We ran rev-vdW-DF2//r²SCAN+rVV10 on the reaction B(C2H5)3(g) → B(C2H5)2* + C2H5* (dissociative adsorption; B(C2H5)2 goes to the N atom and C2H5 to the Ga atom) at two bonded surface atoms (bare Ga and bare N) on clean GaN (10-10) facet (periodic surface cell, 1.32 nm²) (remark: not checked against measurements) and found that its pre-reaction adsorption energy, negative when bound is -1.42 eV and its energy of the product relative to the separated reactants is -2.46 eV. When the etch step (*O)3SiBr + HF(g) → (*O)2SiBrF + *OH (HF breaking the Si-O back bond) on OH-terminated SiO<sub>2</sub>(101) (α-cristobalite, single silanols, 4.9 OH nm⁻²) (supercell cross-section 1.63 nm²) is calculated with RPBE//r²SCAN+rVV10 (remark: not checked against measurements), the initial-state adsorption energy E<sub>ad</sub> (negative for binding) is -0.31 eV, the E(product) − E(separated reactants) is 1.34 eV and the net energy change from non-interacting reactants to product at the preferred site among those tested is -0.08 eV. When the reaction N-H* + SiMe3(NHSiMe3) → N-SiMe2(NHSiMe3)* + CH4 (first ligand exchange) on β-Si<sub>3</sub>N<sub>4</sub>(0001) functionalized with 6.0 NH<sub>2</sub> and 6.0 NH per square nanometer (slab area 1.50 nm² per cell) is calculated with HSE06-D3(BJ)//r²SCAN+rVV10 (remark: not checked against measurements), the reactant E<sub>ad</sub> (negative for exothermic adsorption) is -0.71 eV, the E<sub>rxn</sub> (non-interacting reactants to non-interacting products) is -1.41 eV, the E(adsorbed products before desorption) − E(separated reactants) is -1.62 eV and the volatile by-product desorption energy is 0.21 eV. We ran rev-vdW-DF2//r²SCAN+rVV10 on the etch step F2(g) → 2 F (together on a further Si), with the surface's Ge-Si and Si-F parted (the first reaction of F2 near the Ge-Si back bond of (*Si)GeF3; once the site has reacted with 2 F2) on Si<sub>0.5</sub>Ge<sub>0.5</sub>(100)-(2×1) with one F per dimer atom (Si site, starting bonds (Å): Si 2.35, Si 2.37, Si 2.37, Ge 2.38, cell 1.22 nm²) (remark: not checked against measurements; one random arrangement of the alloy) and found that its binding energy of the reactant on the surface before reaction (negative if bound) is -0.10 eV and its E(product) − E(separated reactants) is -6.51 eV. When the etch step (*Si)2(*SiH)SiH + HCl(g) → (*Si)2SiHCl + *SiH2 (HCl breaking the Si-Si dimer bond) on Si(100)-(2×1) passivated with one H per dimer atom (two per dimer) (1.18 nm^2 surface supercell) is calculated with RPBE//r²SCAN+rVV10 (remark: not checked against measurements), the binding energy of the reactant on the surface before reaction (negative if bound) is 0.08 eV and the E(product) − E(separated reactants) is -0.43 eV. When the etch step HCl(g) → Cl (held as an anion, near the surface but with no covalent bond to it) + H (on 1 OH) (HCl splitting its H-Cl bond, starting over Al and O) on amorphous Al2O3 with 7.2 OH per nm² (1.11 nm² cell) is calculated with HSE06-D3(BJ)//r²SCAN+rVV10 (remark: not checked against measurements; one patch of a glass that a learned potential made; the surface is metastable, as it has a lower form), the binding energy of the reactant on the surface before reaction (negative if bound) is -0.53 eV and the E(product) − E(separated reactants) is -1.35 eV. When the ligand transfer F* + SiCl4 → Cl* + SiFCl3, which hands Cl to a top Ti atom (originally bonded to 4 O and 2 F) on fluorinated anatase TiO<sub>2</sub>(101) (10.3 F nm⁻²) (1.16 nm^2 surface supercell) is calculated with rev-vdW-DF2//r²SCAN+rVV10 (remark: not checked against measurements), the binding energy of the reactant on the surface before reaction (negative if bound) is -0.28 eV, the energy of the separated products relative to the separated reactants is -0.30 eV, the energy of reaction from the isolated reactants to the adsorbed products, without desorption is -0.55 eV and the ΔE<sub>des</sub> of the gaseous product is 0.25 eV. We ran rev-vdW-DF2//r²SCAN+rVV10 on the reaction AsH3(g) → AsH2* + H* (dissociative adsorption; AsH2 goes to the Ga atom and H to the P atom) at the two atoms of one dimer (bare Ga and bare P) on clean GaP(001)-2×4 with mixed dimers (2.36 nm² cell) (remark: not checked against measurements) and found that its pre-reaction adsorption energy, negative when bound is -0.43 eV and its energy of the product relative to the separated reactants is -0.99 eV. We ran r²SCAN+rVV10 on the ligand transfer O* + BBr3 → O-BBr2* + Br*, which hands Br to a top Mo atom (originally bonded to 6 O) on bare (010) face of alpha-phase MoO<sub>3</sub> (1.29 nm^2 surface supercell) (remark: not checked against measurements; its electronic state is in doubt; the slab may be too thin) and found that its binding energy of the reactant on the surface before reaction (negative if bound) is -0.38 eV. When the reaction Si2H6(g) + H* → SiH3* + SiH4(g) (exchange with a surface group; the molecule's Si atom gives one of its own H atoms to the leaving group, and takes the surface's) at a surface Ge atom on H-covered Ge(110) (1.36 nm² cell) is calculated with RPBE//r²SCAN+rVV10 (remark: not checked against measurements), the pre-reaction adsorption energy, negative when bound is 0.15 eV, the reaction energy with both reactants and products at infinite separation is -0.06 eV, the energy of reaction from isolated reactants to adsorbed products, before any product desorbs is 0.04 eV and the energy of desorption of the gaseous product is -0.10 eV. We ran ωB97M-V//r²SCAN+rVV10 on the reaction OH* + CF3COOH → O2CCF3* + H2O (surface group's replacement) on hydroxylated m-HfO<sub>2</sub>(-111) (2.3 terminal OH nm⁻², 2.3 bridging OH nm⁻²) (periodic surface cell, 1.31 nm²) (remark: not checked against measurements; a more strongly bound state lies off this path) and found that its pre-reaction adsorption energy, negative when bound is -0.96 eV. We ran RPBE//r²SCAN+rVV10 on the reaction Ga(CH3)3(g) → Ga(CH3)2* + CH3* (dissociative adsorption) at two atoms of one trimer (bare As and bare As) on bare GaAs(111)B-(2×2) (periodic surface cell, 1.66 nm²) (remark: not checked against measurements) and found that its pre-reaction adsorption energy, negative when bound is 0.27 eV and its product energy referenced to the separated reactants, at the energetically preferred site found is 0.22 eV. We ran rev-vdW-DF2//r²SCAN+rVV10 on the reaction MoO2Cl2 → MoO2Cl* + Cl* (dissociative adsorption) on β-Ga<sub>2</sub>O<sub>3</sub>(010) without adsorbates (periodic surface cell, 1.37 nm²) (remark: not checked against measurements) and found that its pre-reaction adsorption energy, negative when bound is -2.76 eV, its energy of the product relative to the separated reactants is -2.93 eV and its product energy referenced to the separated reactants, at the energetically preferred site found is -3.97 eV. When the reaction SiH4(g) → SiH3* + H* (dissociative adsorption; SiH3 goes to the N atom and H to the Al atom) at two bonded surface atoms (bare Al and bare N) on clean AlN (11-20) facet (periodic surface cell, 1.07 nm²) is calculated with rev-vdW-DF2//r²SCAN+rVV10 (remark: not checked against measurements), the pre-reaction adsorption energy, negative when bound is -0.75 eV and the energy of the product relative to the separated reactants is -1.58 eV. When the ligand transfer O* + Hhfac → O-H* + hfac*, which hands hfac to a top Ni atom (originally bonded to 5 O) on clean (100) surface of NiO (1.38 nm^2 surface supercell) is calculated with r²SCAN+rVV10 (remark: not checked against measurements), the binding energy of the reactant on the surface before reaction (negative if bound) is -1.19 eV and the E(product) − E(separated reactants) is -2.08 eV. We ran ωB97M-V//r²SCAN+rVV10 on the reaction Al(CH3)3(g) + H* → Al(CH3)2* + CH4(g) (exchange with a surface group; the two bonds swap partners) at a surface Si atom at a step's edge on hydrogen-terminated 4H-SiC (000-1) with bilayer-height steps (periodic surface cell, 2.62 nm²) (remark: not checked against measurements) and found that its pre-reaction adsorption energy, negative when bound is -0.77 eV, its reaction energy with both reactants and products at infinite separation is -0.13 eV, its energy of reaction from isolated reactants to adsorbed products, before any product desorbs is -0.32 eV and its energy of desorption of the gaseous product is 0.19 eV. We ran r²SCAN+rVV10 on the reaction O-H* + Si2Cl6 → O-Si(SiCl3)Cl2* + HCl (first ligand exchange; SiCl3 = trichlorosilyl) on hydroxylated In<sub>2</sub>O<sub>3</sub> (bixbyite) (111), 3.4 bridging OH/nm^2 (periodic surface cell, 1.78 nm²) (remark: not checked against measurements) and found that its pre-reaction adsorption energy, negative when bound is -1.60 eV and its ΔE<sub>rxn</sub> from the separated reactants to the separated products, at the most favourable site found is -1.22 eV. When the reaction SiH3CH3(g) → SiH2CH3* + H* (dissociative adsorption) at the two atoms of one dimer (bare Si and bare Si) on bare Si<sub>0.25</sub>Ge<sub>0.75</sub>(001)-2×1 surface (periodic surface cell, 2.51 nm²) is calculated with HSE06-D3(BJ)//r²SCAN+rVV10 (remark: not checked against measurements; one random arrangement of the alloy), the pre-reaction adsorption energy, negative when bound is -0.65 eV and the energy of the product relative to the separated reactants is -2.34 eV. When the reaction O-H* + Hf(NMe2)4 → O-Hf(NMe2)3* + HNMe2 (first ligand exchange) on hydroxylated (0001) slab of hexagonal La<sub>2</sub>O<sub>3</sub> bearing 10.0 OH per square nanometer of surface (periodic surface cell, 1.20 nm²) is calculated with rev-vdW-DF2//r²SCAN+rVV10 (remark: not checked against measurements), the pre-reaction adsorption energy, negative when bound is -1.44 eV, the reaction energy with both reactants and products at infinite separation is -1.23 eV, the ΔE<sub>rxn</sub> from the separated reactants to the separated products, at the most favourable site found is -2.02 eV, the energy of reaction from isolated reactants to adsorbed products, before any product desorbs is -1.70 eV and the energy of desorption of the gaseous product is 0.47 eV.